DFT results

1. gas-phase electron-impact dissociative ionization ReH + e⁻ → H⁺ + Re + 2e⁻: r2SCAN-D4//ωB97X-D3(BJ) (remark: not checked against measurements) thermochemical threshold at 0 K 15.93 eV
2. reaction CuFCl(g) + e⁻ → CuCl⁺(g) + F(g) + 2e⁻: ωB97M-V//ωB97X-D3(BJ) (remark: not checked against measurements) thermochemical threshold at 0 K 13.35 eV
3. reaction C2F5I(g) + e⁻ → CF3CFI⁺(g) + F(g) + 2e⁻, parent molecule: pentafluoroiodoethane: B2GP-PLYP-D3(BJ)//ωB97X-D3(BJ) (remark: this method's mean absolute error is over its lab check's limit) thermochemical threshold at 0 K 13.32 eV
4. gas-phase dissociative electron attachment e⁻ + SiCl2(NMe2)2 → SiCl2(NMe2)⁻ + NMe2: r2SCAN-D4//ωB97X-D3(BJ) (remark: not checked against measurements) thermochemical threshold at 0 K 1.73 eV
5. gas-phase ion-pair formation e⁻ + Hf(NMe2)(OH)2 → Hf(NMe2)(OH)⁺ + OH⁻ + e⁻: r2SCAN-D4//ωB97X-D3(BJ) (remark: not checked against measurements) thermochemical threshold at 0 K 9.89 eV
6. the gas-phase ion-pair formation e⁻ + Cu(acac)(CNMe) → Cu(acac)⁺ + CNMe⁻ (as loosely held pieces) + e⁻, CNMe: methyl isocyanide, acac: acetylacetonato: PBE0-D3(BJ)//ωB97X-D3(BJ) (remark: not checked against measurements; the double hybrid and the other functionals disagree) thermochemical threshold at 0 K 9.66 eV
7. gas-phase DEA reaction SO2(OH) + e⁻ → SO(OH)⁻ + O: PBE0-D3(BJ)//ωB97X-D3(BJ) (remark: not checked against measurements) thermochemical threshold at 0 K 2.90 eV
8. dissociative ionization of gaseous MoOS2 into MoS2 + O⁺ + 2 e⁻ by electron impact: ωB97M-V//ωB97X-D3(BJ) (remark: not checked against measurements) thermochemical threshold at 0 K 19.44 eV
9. gas-phase dissociative ionization e⁻ + Ru(EtCp)Me(CO) → Ru(EtCp)Me⁺ + CO + 2 e⁻: B2GP-PLYP-D3(BJ)//ωB97X-D3(BJ) (remark: not checked against measurements) thermochemical threshold at 0 K 8.92 eV
10. gas-phase reaction e + Sb(NH2)2 → NH2⁺ + Sb(NH2) + 2e: B2GP-PLYP-D3(BJ)//ωB97X-D3(BJ) (remark: not checked against measurements; a ground state's spin is unsure) thermochemical threshold at 0 K 13.65 eV
11. gas-phase reaction e + MoCl2(CO) → CO⁺ + MoCl2 + 2e: r2SCAN-D4//ωB97X-D3(BJ) (remark: not checked against measurements; a ground state's spin is unsure) thermochemical threshold at 0 K 15.14 eV
12. the gas-phase dissociative ionization e⁻ + ZnCl(hmds) → Zn(hmds) + Cl⁺ + 2 e⁻, hmds: bis(trimethylsilyl)amido: PBE0-D3(BJ)//ωB97X-D3(BJ) (remark: not checked against measurements) thermochemical threshold at 0 K 17.55 eV
13. gas-phase dissociative ionization e⁻ + InMe(OSiH3) → In(OSiH3)⁺ + CH3 + 2 e⁻: ωB97M-V//ωB97X-D3(BJ) (remark: not checked against measurements) thermochemical threshold at 0 K 9.87 eV
14. gas-phase dissociative ionization e⁻ + Ir(MeCp)(chd) → Ir(MeCp) + chd⁺ + 2 e⁻, chd: 1,3-cyclohexadiene: B2GP-PLYP-D3(BJ)//ωB97X-D3(BJ) (remark: not checked against measurements) thermochemical threshold at 0 K 13.26 eV
15. electron-impact dissociative attachment of SeH(SiH3) gas forming Se(SiH3) and H⁻: CCSD(T)//ωB97X-D3(BJ) (remark: not checked against measurements) thermochemical threshold at 0 K 2.54 eV
16. gas-phase ion-pair formation e⁻ + MoCl3(PMe3)2 → MoCl3(PMe3)⁻ + PMe3⁺ + e⁻: B2GP-PLYP-D3(BJ)//ωB97X-D3(BJ) (remark: not checked against measurements) thermochemical threshold at 0 K 7.24 eV